First-principles data

- monoclinic HfO2, niobium–fluorine complex (Nb_{Hf}–F_{i}), charge -2, spin 1, about C1 symmetry, nucleus: Hf with 7 O at 2.03 to 2.35 Å and 1 F at 2.27 Å, 3.38 Å from the atom with the most spin: DD-PBE0 on HSE06 geometries net spin on the atom (in its Voronoi cell) 0.005 electrons
- 3C-SiC (F-43m), copper at the silicon position, 3C polytype, charge +1, spin 1, about C3v symmetry, nucleus: Si with 4 C at 1.87 to 1.90 Å, 3.13 Å from the atom with the most spin, mean of 3 alike: PBEsol on HSE06 geometries net spin on the atom (in its Voronoi cell) 0.007 electrons
- Si-I, tellurium–zinc complex (Te_{Si}–Zn_{Si}), charge +1, spin 1/2, about Cs symmetry, nucleus: Te with 3 Si at 2.58 to 2.59 Å and 1 Zn at 2.69 Å, part of the defect, 3.94 Å from the atom with the most spin: DD-PBE0 on HSE06 geometries (remark: probably depends on the cell's size) net spin on the atom (in its Voronoi cell) 0.004 electrons